DFT results

[optB88-vdW] calcium titanium nitride CaTiN2 (space group Pmmn), (1 0 0) surface, 3.6 Å slab: theoretical energy band gap = 1.78 eV
[DFT (r2SCAN)] lead tin sulfide PbSnS2 (space group C2/m), (0 1 0) surface, 4.1 Å slab: E_vac − E_CBM = 3.19 eV
[hybrid DFT (HSE06)] BeZnS2 (space group Cm), (11-20) surface, 5.4 Å film: E_vac − E_CBM = 3.47 eV
[hybrid DFT (HSE06)] tungsten molybdenum vanadium selenide WMo2VSe8 (space group Pmm2), H_i^{×}, 24 atoms per supercell: DOS within ~0.4 eV of EF = 0.170 states/eV per atom
[LAK] cubic boron arsenide (space group F-43m), (1 1 0) surface, 16.9 Å slab: theoretical energy band gap = 0.75 eV; vs expt.: BAs (cubic, F-43m): band gap 2.1 eV (single crystal, (110) face, approximate, interior of cleaved surface, p-type, possible tip-induced band bending, scanning tunnelling spectroscopy)
[DFT-PBEsol] Zr3Co2Cu3 intermetallic (space group P-62m), (10-10) surface, 5.7 Å slab: surface formation energy = 2.34 J m-2
[DFT-PBEsol] C1 Mo2 Si1 (space group P-6m2), V_Si^{×}, 36-atom supercell, referenced to the pure elements: E_f = 1.87 eV
[r2SCAN+SOC] Sc5As2Se2 (space group Cmce): DOS within ~0.4 eV of EF = 0.753 states/eV per atom
[DFT-PBEsol] wurtz-stannite Ag2CdGeS4, Fe_Ag, 1/8 substitution: energy of substitution = 0.58 eV
[HISS+SOC] MgY2Cu2 intermetallic (space group P4/mbm), (1 0 0) surface, 11.4 Å slab: theoretical energy band gap = 0.00 eV
[DFT-PBEsol] Co4FePtNi12 intermetallic (space group P-1): V/N = 10.7 Å^3/atom
[r2SCAN+D3(BJ)] InGaSTe (space group P-3m1): enthalpy of formation = -0.48 eV per atom
[DD-r2SCANH] Sc2S3 (space group Fddd), Y substituting for Sc (site 1 of 2), 1 in 16: theoretical maximum bandgap in the neighbourhood of the Fermi energy = 2.239 eV, theoretical occupied-unoccupied gap = 2.239 eV; vs expt.: undoped Sc2S3 (Fddd): band gap 2.8 eV
[r2SCAN+SOC] Ca4 La1 S1 Te7 Y3 (space group C2/m), intermediate pair (remark: doubtful: it includes the strain energy of another functional's geometry): binding energy Eb of the defect pair (negative for attraction) = 0.225 eV
[LDA+U] beryllium copper gallium sulfide Be2CuGaS4 (space group I-42m): electron effective mass = 0.47 m_e
[hybrid DFT (HSE06)] N2 Sb1 U2 (space group P-3m1): maximum local spin moment = 1.361 Bohr magnetons